Task: estimate the hybrid DFT (HSE06) result for YRhIn2 (space group No. 63) (under biaxial strain of -0.8% in the (100) plane).
Answer: lowest optical phonon at the zone centre (negative if imaginary) 82.46 cm⁻¹

Task: estimate the optB88-vdW result for Sc3CdGa2 (space group P4/mmm) (remark: doubtful: it includes the strain energy of another functional's geometry).
Answer: formation energy -0.52 eV/atom

Q: What does DFT-PBEsol give for ZnIn2S2Se2 (space group No. 1)?
A: The bulk modulus is 35 GPa.

Q: What does PBEsol+DMFT give for Ta4Cr (space group No. 166)?
A: The largest lasting moment of a d shell in the paramagnet is 0.327 μB, the largest instantaneous moment of a d shell is 1.953 μB and the mass enhancement of the quasiparticles is 1.085.

Q: What does r2SCAN+rVV10 give for Sc4Te3 (space group No. 166)?
A: The lowest optical phonon at the zone centre (negative if imaginary) is 65.27 cm⁻¹.

Q: What does hybrid DFT (HSE06) give for TiHfSb (space group No. 139) (with the lattice vectors of TiTaSb) (remark: without LO-TO splitting)?
A: The highest zone-center phonon is 271 cm-1.

Task: estimate the TASK result for YLiSTe (space group R-3m).
Answer: calculated smallest direct gap 3.413 eV

Q: What does revTPSS give for CsAgS (space group No. 129)?
A: The formation energy is -0.59 eV/atom.

Task: estimate the DFT-PBEsol result for GaAlP2 (space group No. 166) (under biaxial strain of +3% in the (0001) plane).
Answer: lattice constant a 3.952 Å, lattice constant c 38.30 Å, density 3.051 g/cm³, mean distance to the nearest neighbour 2.323 Å, shortest distance from Al to its first shell of neighbours 2.426 Å and longest distance from Al to its first shell of neighbours 2.590 Å

Q: What does DFT (LDA) give for SnSiGe2 (space group Pmm2) (at 3 GPa)?
A: The volume is 23.2 Å³/atom.

Task: estimate the hybrid DFT (HSE06) result for SrCuIn2Ge (space group I4mm).
Answer: density of states within about 0.2 eV of the Fermi level 0.194 states/eV per atom, shear modulus (Hill average) 34.61 GPa, Young's modulus (Hill average) 85.74 GPa, elastic constant C11 89.30 GPa, elastic constant C12 39.31 GPa and elastic constant C13 30.88 GPa

Task: estimate the TASK result for cubic Laves phase NbCr2 (+2.4% strain along [110], no Poisson relaxation).
Answer: calculated band gap 0.00 eV

Task: estimate the hybrid DFT (HSE06) result for NbZr2 (space group No. 191) (with the lattice vectors of HfZr2) (remark: without LO-TO splitting).
Answer: highest zone-center phonon 146 cm-1

Task: estimate the DFT (r2SCAN) result for Nb4RuAlC2 (space group No. 187).
Answer: formation energy -0.54 eV/atom

Q: What does DFT (r2SCAN) give for FrScSe2 (space group No. 166)?
A: The lowest optical phonon at the zone centre (negative if imaginary) is 51.03 cm⁻¹, the mean electronic relative permittivity is 6.065, the long-wavelength refractive index (mean over directions) is 2.463 and the birefringence (extraordinary less ordinary index) is -0.218.

Q: What does DFT (LDA) give for CaAl2Ge2O8 (space group No. 147)?
A: The calculated band gap is 3.64 eV.

Q: What does DFT (r2SCAN) give for Ba2SrLa3Ca6 (space group I4mm) (+1.5% biaxial strain in the (110) plane) (remark: without LO-TO splitting)?
A: The highest zone-center phonon is 151 cm-1.

Task: estimate the rev-vdW-DF2 result for SrMgZn (space group No. 129).
Answer: volume 27.7 Å³/atom

Q: What does DFT (r2SCAN) give for chalcopyrite BeSnP2 (remark: without LO-TO splitting)?
A: The highest zone-center phonon is 569 cm-1.

Q: What does PET-OMat-S (machine-learned potential) give for Pt3PdSi2 (space group Cm) (remark: doubtful: the cell is unstable against strain in DFT)?
A: The shear modulus (Hill average) is 31.34 GPa, the Young's modulus (Hill average) is 88.99 GPa, the Poisson's ratio (Hill average) is 0.420, the longitudinal speed of sound in a polycrystal is 4.146 km/s, the transverse speed of sound in a polycrystal is 1.541 km/s and the elastic Debye temperature is 208.1 K.

Task: estimate the MS1 result for ScRuCoP2 (space group No. 119).
Answer: density of states within about 0.2 eV of the Fermi level 0.364 states/eV per atom

Q: What does r2SCANh give for CSi11 (space group No. 25) (remark: doubtful)?
A: The calculated smallest direct gap is 0.379 eV.

Q: What does CAM-B3LYP give for HfZrSnS6 (space group Cm) (+2% biaxial strain in the (001) plane)?
A: The calculated smallest direct gap is 4.763 eV.

Task: estimate the PET-OMat-S (machine-learned potential) result for La2AlGaO6 (space group No. 148) (remark: doubtful: the cell is unstable against strain in DFT).
Answer: elastic constant C44 90.61 GPa, Poisson's ratio (Hill average) 0.265, longitudinal speed of sound in a polycrystal 6.670 km/s, transverse speed of sound in a polycrystal 3.774 km/s and elastic Debye temperature 551.1 K